Computed values

Na4Pu3AsS8 (R-3m) was studied in DFT-r2SCAN, where its effective mass of electrons equals 9.40 m_e.